Calculated properties

When NiCu2In3 (space group P3m1) is calculated with DFT-r2SCAN, the heat of formation is 0.2 eV/atom.

We ran rev-vdW-DF2 on 2H-tungsten telluride (space group P63/mmc, #194) (uniaxial [11-20] strain of +1.5%, laterally clamped) and found that its spectral reflectance at 589 nm is 47.16 %, its refractive index n (λ = 589 nm) is 4.706, its 589 nm extinction coefficient is 1.751, its refractive index n (λ = 193 nm) is 1.640 and its 193 nm extinction coefficient is 2.046.

When orthorhombic Li8ZrSnO8 (space group Amm2, #38) is calculated with DFT-PBEsol, the electron band mass is 0.68 m_0.

When orthorhombic Ti3Pd3GeSi2 (space group Imm2, #44) is calculated with SevenNet-0 (machine-learned potential), the G_VRH is 14.91 GPa, the Young's modulus (Voigt–Reuss–Hill average) is 43.09 GPa, the Poisson's ratio from the Hill-averaged bulk and shear moduli is 0.445, the longitudinal sound velocity v_l (polycrystalline) is 4.867 km s⁻¹, the polycrystalline shear wave velocity is 1.528 km s⁻¹ and the Debye temperature from elastic wave velocities is 201.1 K.

We ran HSEsol on SbCr2AlO6 (space group R3) and found that its softest optical mode frequency at q = 0 (negative if unstable) is 128.0 cm⁻¹.

When orthorhombic SnGe6Se3S2Te2 (space group Imm2, #44) (under an applied pressure of 1 GPa) is calculated with DFT-PBEsol, the mean atomic volume is 23 A^3/atom.

We ran DFT-PBEsol on Ta3W2Mo3 (space group Pmmm) and found that its density of states within about 0.2 eV of the Fermi energy is 0.500 states/eV per atom.

When cubic chromium metal (Cr) (space group Im-3m, #229) ([001], [110] shear strain component = +6.75%) is calculated with optPBE-vdW, the density of states within about 0.2 eV of the Fermi energy is 0.745 states/eV per atom, the average v_F is 5.121 10⁵ m/s, the strain energy E_s is 15.88 meV/atom and the τ is 6.586 GPa.